DFT results

DFT (PBEsol) predicts that NaAgCdGeSe₄ (I-4, #82) (remark: doubtful: the cell and its end members may not have kept one structure) has a Na₂CdGeSe₄–Ag₂CdGeSe₄ mixing energy (I-4 endmembers as reference) of -7.542 meV atom⁻¹.